Calculated properties

Calculations on CuO (P42/mmc, #131) (+2.25% biaxial strain parallel to (110)) with optB86b-vdW yield a density of states within about 0.2 eV of the Fermi level of 0.568 states/eV per atom, a mean Fermi velocity of 2.920 10⁵ m/s, an energy relative to the unstrained cell of 4.446 meV/atom and a mean in-plane stress, positive in tension of 2.946 GPa. Calculations on Zn6SSe2Te3 (Pmm2, #25) with PET-OMAD-S (machine-learned potential) yield a volume of 24.5 Å³/atom. With PBEsol, we obtain for CoFeNi2 (I-4m2, #119) (remark: without LO-TO splitting) a top optical phonon of 272 cm-1. Calculations on AlHg2Cu5 (I4/mmm, #139) with MACE-MPA-0 (machine-learned potential) yield a lowest optical phonon at the zone centre (negative if imaginary) of -46.90 cm⁻¹. With PET-OMat-S (machine-learned potential), we obtain for TaHf2Si2 (P4/mbm, #127) a volume of 17.3 Å³/atom. With r²SCAN, we obtain for KCsAs3 (Fmmm, #69) a volume of 36.4 Å³/atom. Calculations on TaVSiC3 (P3m1, #156) (ε_[1-100] = -1%, uniaxial) with HSE06 yield a computed band gap of 0.00 eV. With rVV10, we obtain for Zr2S3Se (Fmm2) (at 16 GPa) a longest distance from Se to its first shell of neighbours of 2.350 Å and a change in volume of -12.13 %. Calculations on Ga2In2Au7 (C2/m, #12) (at 15 GPa) with PBEsol yield a lattice constant a of 9.443 Å, a lattice constant b of 9.270 Å, a lattice constant c of 4.813 Å, a density of 15.81 g/cm³, a mean distance to the nearest neighbour of 2.623 Å and a shortest distance from Au to its first shell of neighbours of 2.518 Å. Calculations on NaCs2SbO4 (I-4, #82) with LAK yield a computed band gap of 3.48 eV. Calculations on CuSc2GeO5 (P3m1, #156) with r²SCAN+rVV10 yield a density of states within about 0.2 eV of the Fermi level of 0.264 states/eV per atom, a spin polarisation near the Fermi level of -53.74 % and a largest spin moment on one atom of 0.401 μB. With v2-sregTM, we obtain for WCuAl (Imma) a density of states within about 0.2 eV of the Fermi level of 0.323 states/eV per atom.